Simulation summary

At the DFT (PBEsol) level, Pb<sub>2</sub>ZrTiO<sub>6</sub> (PZT 50/50) (Pmm2) (Pm starting geometry) shows a calculated density of 7.936 g cm⁻³, an average nearest-neighbor distance of 2.036 angstrom, a unit-cell parameter a of 4.011 angstrom, a lattice parameter b of 7.940 angstrom, a c of 4.268 angstrom and a closest interatomic contact involving lead of 2.475 angstrom. According to DFT (PBE), LaBiGa<sub>2</sub>O<sub>6</sub> (I-42m) has a calculated density of 8.050 g cm⁻³, an average nearest-neighbor distance of 2.090 angstrom, a unit-cell parameter a of 5.508 angstrom, a c of 7.933 angstrom and an average distance from the Ga site to its 6 nearest neighbors of 1.995 angstrom. At the DFT (PBEsol) level, NbN (P-62m) shows a calculated density of 7.904 g cm⁻³, an average nearest-neighbor distance of 2.074 angstrom, a unit-cell parameter a of 5.190 angstrom, a c of 2.888 angstrom and a mean first-shell distance at the Nb site of 2.131 angstrom. As measured, NbN (phase not stated) has a density of 8.4 g/cm³ (298 K). According to DFT (PBEsol), Ca3SbN (Pm-3m) (-1% uniaxial strain along [110]) has a calculated density of 3.864 g cm⁻³, an average nearest-neighbor distance of 2.588 angstrom, a shortest N–X distance (X in the first shell) of 2.391 angstrom, a first-shell N bond distance (max.) of 2.405 angstrom and a mean ε<sub>trans</sub> of 0.171 %. At the DFT (PBEsol) level, fluorite cadmium(II) fluoride shows a calculated density of 6.428 g cm⁻³, an average nearest-neighbor distance of 2.328 angstrom, a unit-cell parameter a of 5.376 angstrom and an average distance from the Cd site to its 8 nearest neighbors of 2.328 angstrom. As measured, it has a density of 6.33 g/cm³ (298 K) and a = 5.39 Å (cF12). According to DFT (r2SCAN), Pb<sub>3</sub>SeTe<sub>2</sub> (C2/m) has a calculated density of 8.013 g cm⁻³, an average nearest-neighbor distance of 3.154 angstrom, a unit-cell parameter a of 7.858 angstrom, a lattice parameter b of 13.62 angstrom, a c of 7.857 angstrom and a β (conventional cell) of 109.5 °. At the DFT (PBE) level, fcc iridium (Fm-3m) shows a calculated density of 22.02 g cm⁻³, an average nearest-neighbor distance of 2.737 angstrom, a unit-cell parameter a of 3.870 angstrom and an average distance from the Ir site to its 12 nearest neighbors of 2.737 angstrom. In the lab, it shows a density of 22.55 g/cm³ (fcc, 298 K) and a = 3.839 Å (293 K). According to DFT (PBE), ZrSi<sub>3</sub> (I4/mmm) has a calculated density of 4.542 g cm⁻³, an average nearest-neighbor distance of 2.691 angstrom, a unit-cell parameter a of 3.805 angstrom, a c of 8.861 angstrom and an average distance from the Si site to its 12 nearest neighbors of 2.844 angstrom. According to DFT (PBE), GePb<sub>2</sub> (P-3m1) has a calculated density of 7.322 g cm⁻³, an average nearest-neighbor distance of 2.789 angstrom, a unit-cell parameter a of 4.664 angstrom, a c of 11.73 angstrom and an average distance from the Pb site to its 4 nearest neighbors of 2.921 angstrom. At the DFT (PBE) level, NaScSn<sub>2</sub>O<sub>6</sub> (I-42m) shows a calculated density of 5.344 g cm⁻³, an average nearest-neighbor distance of 2.132 angstrom, a unit-cell parameter a of 5.540 angstrom, a c of 8.129 angstrom and an average distance from the Sn site to its 6 nearest neighbors of 2.069 angstrom. According to DFT (PBE), Sc<sub>3</sub>GaN<sub>4</sub> (R-3m) has a calculated density of 4.900 g cm⁻³, an average nearest-neighbor distance of 2.219 angstrom, a unit-cell parameter a of 3.165 angstrom, a c of 30.54 angstrom and an average distance from the Ga site to its 6 nearest neighbors of 2.184 angstrom. According to DFT (PBE), CuInTe<sub>2</sub> (copper indium telluride) (I-42d) has a calculated density of 5.748 g cm⁻³, an average nearest-neighbor distance of 2.673 angstrom, a unit-cell parameter a of 6.297 angstrom, a c of 12.64 angstrom and an average distance from the In site to its 4 nearest neighbors of 2.859 angstrom. Experimentally, it has a density of 6.1 g/cm³ (chalcopyrite) and a = 6.179, c = 12.365 Å (chalcopyrite, 298 K).